{"compound": "ALD surface step NH3* + O* → NH2* + OH* on Ru(0001) with 11.8 nm⁻² of preadsorbed O", "system": "cell cross-section 1.02 nm^2", "method": "rev-vdW-DF2", "remark": "this method missed its lab check on clean surfaces' barriers", "E_act vs. separately adsorbed reactants [eV]": 1.84, "reverse activation energy relative to the separately adsorbed products [eV]": 0.90, "TS energy shift, covered minus clean surface, gas-referenced [eV]": 1.41}
{"compound": "surface reaction CH3C(O)CHCHCHCH(ads) + O(ads) → CH2C(O)CHCHCHCH(ads) + OH(ads) on Rh(111)", "method": "r2SCAN+rVV10//rev-vdW-DF2", "remark": "the same calculation in rev-vdW-DF2 missed its lab check; the barrier may be too low, as DFT didn't follow the whole path; the slab's lower magnetic state isn't used", "E_act vs. separately adsorbed reactants [eV]": 1.12}